Computed values

At the DFT (PBEsol) level, Mn$_{3}$Cu$_{4}$Ge$_{2}$ (space group P$\bar{6}$2m, No. 189) shows a speed of sound (shear waves, polycrystal) of 2.769 km/s and a Debye temperature from elastic wave velocities of 397.5 K.
At the DFT (PBEsol) level, PbCd$_{2}$HgSe$_{4}$ (space group I$\bar{4}$2m, No. 121) shows a speed of sound (shear waves, polycrystal) of 0.946 km/s and a Debye temperature from elastic wave velocities of 102.2 K.
According to PET-OMat-S (machine-learned potential), Cd$_{10}$S$_{2}$Te$_{3}$Se$_{5}$ (space group Pm, No. 6) has a speed of sound (shear waves, polycrystal) of 1.676 km/s and a Debye temperature from elastic wave velocities of 178.5 K.
According to MACE-MPA-0 (machine-learned potential), Nb8BC3 (space group C2/m) has a speed of sound (shear waves, polycrystal) of 3.166 km/s and a Debye temperature from elastic wave velocities of 438.1 K.
According to r2SCAN meta-GGA, In$_{3}$Se$_{3}$S (space group R$\bar{3}$m, No. 166) has a speed of sound (shear waves, polycrystal) of 1.433 km/s and a Debye temperature from elastic wave velocities of 161.6 K.
According to Stillinger-Weber (force field), Cd$_{5}$HgS$_{5}$Se (space group Pm, No. 6) has a speed of sound (shear waves, polycrystal) of 2.585 km/s and a Debye temperature from elastic wave velocities of 290.8 K.
At the MACE-MPA-0 (machine-learned potential) level, Ba$_{5}$Ta$_{3}$NbO$_{15}$ (space group P3m1, No. 156) shows a speed of sound (shear waves, polycrystal) of 2.763 km/s and a Debye temperature from elastic wave velocities of 372.2 K.
At the PET-OMat-S (machine-learned potential) level, TaNb$_{3}$C$_{5}$ (space group Cm, No. 8) shows a speed of sound (shear waves, polycrystal) of 4.409 km/s and a Debye temperature from elastic wave velocities of 631.4 K.